Simulation summary

Within PBEsol, ZnCo2Si in P4/mmm, No. 123 is found to have a ΔEf of -0.4 eV/atom.
IrPtAl2 in Fm-3m (1 + 1 superlattice) was studied in HSE06, where its ΔEf equals -1.0 eV/atom.
Within AM05, In3AgAs2Se2 in P-4m2, No. 115 (remark: doubtful: it includes the strain energy of another functional's geometry) is found to have a ΔEf of -0.3 eV/atom.
Ni3Ti2 in I4/mmm, No. 139 was studied in HSE06, where its ΔEf equals -0.4 eV/atom.
Within mBEEF, GaPtCoMn in F-43m, No. 216 (remark: doubtful: it includes the strain energy of another functional's geometry) is found to have a ΔEf of -0.6 eV/atom.
Within HSE06, BaKP in F-43m, No. 216 is found to have a ΔEf of -0.8 eV/atom.
Within HSE06, BSiGeAs in P-4, No. 81 (2/2 superlattice) is found to have a ΔEf of 0.0 eV/atom.
ordered Ta0.5Nb0.5B2 in P6/mmm, No. 191 (2/2 superlattice) was studied in BEEF-vdW, where its ΔEf equals -0.7 eV/atom.
Within HSE06, MoTaTi2GeSi in P4mm, No. 99 (1/1 superlattice) (remark: doubtful: it includes the strain energy of another functional's geometry) is found to have a ΔEf of -0.4 eV/atom.
Within PBEsol, Ta3W3Au2 in R-3 (2 + 2 superlattice) is found to have a ΔEf of 0.1 eV/atom.
AuCuNi4 in P-3m1, No. 164 (1/1 superlattice) was studied in r2SCAN (remark: doubtful: it includes the strain energy of another functional's geometry), where its ΔEf equals 0.2 eV/atom.
Within r2SCAN, LiSePS in Pm, No. 6 is found to have a ΔEf of -0.7 eV/atom.
PtTeS in P3m1, No. 156 was studied in rev-vdW-DF2, where its ΔEf equals -0.4 eV/atom.
Sn2Co2Cu2AuAg in Pmmm, No. 47 (1/1 superlattice) was studied in HSE06, where its ΔEf equals 0.3 eV/atom.
Within r2SCAN, Hg2ZnSSe2 in Cmc2_1, No. 36 is found to have a ΔEf of -0.4 eV/atom.
Within HSE06, AlRe2V2W in Imm2, No. 44 (1/1 superlattice) is found to have a ΔEf of -0.2 eV/atom.
Within PBEsol, Al4Au3Ba2As in P-4m2, No. 115 is found to have a ΔEf of -0.6 eV/atom.
ordered AgAl0.5Ga0.5O2 in R-3m, No. 166 (1/1 superlattice) was studied in PBEsol, where its ΔEf equals -1.7 eV/atom.
Within PET-OMat-S (machine-learned potential), HfNiAuAl in P-3m1 is found to have a ΔEf of -0.6 eV/atom.
cubic AlLaO3 was studied in LDA (remark: doubtful: it includes the strain energy of another functional's geometry), where its ΔEf equals -3.7 eV/atom. As measured, La2Al2O6 (R-3c) has a formation enthalpy of -3588 kJ/mol (298 K).
Within r2SCAN, Bi4Co2YLa in P4mm, No. 99 (1/1 superlattice) (remark: doubtful: it includes the strain energy of another functional's geometry) is found to have a ΔEf of -0.4 eV/atom.
Within r2SCAN+D3(BJ), BiInSe2 in R-3m, No. 166 is found to have a ΔEf of -0.4 eV/atom.
K6OSeS in P-3m1 (2 + 2 superlattice) was studied in HSE06 (remark: doubtful: it includes the strain energy of another functional's geometry), where its ΔEf equals -1.1 eV/atom.
A sheet of Ge2SeTe was studied in rev-vdW-DF2, where its ΔEf equals 0.0 eV/atom.
Within r2SCAN+rVV10, tetragonal MoSrO4 (remark: doubtful: it includes the strain energy of another functional's geometry) is found to have a ΔEf of -2.9 eV/atom. In experiments on MoSrO4 (I41/a), the formation enthalpy is -370 kcal/mol, or -2.67 eV/atom (298 K).
Zr2Cu2AgNaS6 in Amm2, No. 38 (1/1 superlattice) was studied in PET-OMAD-S (machine-learned potential), where its ΔEf equals -1.1 eV/atom.
Within TM, IrRh3 in P6_3/mmc, No. 194 (remark: doubtful: it includes the strain energy of another functional's geometry) is found to have a ΔEf of 0.0 eV/atom.
Within TM, Zr2B in R-3m, No. 166 (remark: doubtful: it includes the strain energy of another functional's geometry) is found to have a ΔEf of -0.5 eV/atom.
Within mBEEF, CoSi2 in I4/mcm, No. 140 (remark: doubtful: it includes the strain energy of another functional's geometry) is found to have a ΔEf of -0.3 eV/atom. Measurements on CoSi2 (Fm-3m) find a formation enthalpy of -24.6 kcal/mol (298 K).
Within r2SCAN, Cu3Li in I4/mmm, No. 139 is found to have a ΔEf of 0.0 eV/atom.
CoScBC in Pmm2, No. 25 (1/1 superlattice) was studied in MACE-MPA-0 (machine-learned potential), where its ΔEf equals -0.3 eV/atom.
Within LDA, tetragonal zircon BiVO4 in I41/amd (remark: doubtful: it includes the strain energy of another functional's geometry) is found to have a ΔEf of -2.3 eV/atom.